{"compound": "rhombohedral Na2FI", "space_group": "R-3m", "method": "PBEsol", "remark": "doubtful", "lowest optical phonon at the zone centre (negative if imaginary) [cm⁻¹]": 16.27}
{"compound": "tetragonal InAlSb2", "space_group": "P-4m2", "method": "PBEsol", "lowest optical phonon at the zone centre (negative if imaginary) [cm⁻¹]": 47.40}